Simulation summary

rev-vdW-DF2 run on Ru(CH₂CHCHCH₂) + O → Ru(CH₂CHCHCH) + OH reaction with all species adsorbed on Ru(0001) finished: C–H distance in the transition state, breaking bond = 1.55 angstrom, H-O bond length in the transition state (forming bond) = 1.28 angstrom, imaginary frequency of the transition state (magnitude, rigid slab) = 1598 cm-1, net Bader charge of the adsorbate at the transition state = -0.92 e, ZPE correction to the forward barrier = -0.14 eV